Calculations on the (O_i + Al_Si) complex in Si-I (charge -1, C1 but nearly Cs symmetry, local vibrational mode: the 2nd highest of 2) with PBEsol at r2SCAN's lattice yield an ω_harm (64-site cell, 1 k-point) of 605 cm^-1.